First-principles data

splitting of surface-bound N₂H₄ into 2 surface-bound NH₂ fragments on molybdenum(110) with a pre-existing oxygen coverage of 8.0 atoms per nm², 1.12 nm² cell | harmonic transition-state theory on optB88-vdW//rev-vdW-DF2 (remark: the same calculation in rev-vdW-DF2 missed its lab check on clean surfaces' barriers; any barrier to entering the layer is left out) | log10 of the reactive sticking coefficient at 300 °C, neglecting site blocking by the layer: 0.0
O–O bond breaking (O₂* → 2 O*) on Rh(111) at an acac precoverage of 1.3 per nm², 1.57 nm² cell, acac: acetylacetonate | harmonic transition-state theory on RPBE//rev-vdW-DF2 (remark: any barrier to entering the layer is left out) | log10 of the reactive sticking coefficient at 300 °C, neglecting site blocking by the layer: 0.0
reaction RuCp2* → Ru(cyclo[CCHCHCHCH])(Cp)* + H* on Ru(0001) precovered with 7.5 NH per nm², 1.59 nm² cell | harmonic transition-state theory on rev-vdW-DF2 (remark: this method missed its lab check on clean surfaces' barriers; any barrier to entering the layer is left out; may be too fast, as any rise to the separated fragments isn't counted) | log10 of the reactive sticking coefficient at 300 °C, neglecting site blocking by the layer: -0.6
reaction MoH2Cp2* → MoH2(cyclo[CCHCHCHCH])(Cp)* + H* on Si-terminated tetragonal MoSi2(112) precovered with 15.7 Si per nm², 1.65 nm² cell | harmonic transition-state theory on r2SCAN+rVV10//rev-vdW-DF2 (remark: the same calculation in rev-vdW-DF2 missed its lab check on clean surfaces' barriers; the barrier may be far too high, as the path may not begin at the reactant's lowest pose; the surface itself rearranges; the layer rearranges into a lower form than its reference; the search may have missed a lower arrangement of the layer; the layer is metastable; may be too fast, as any rise to the separated fragments isn't counted) | log10 of the reactive sticking probability at 300 °C: -4.9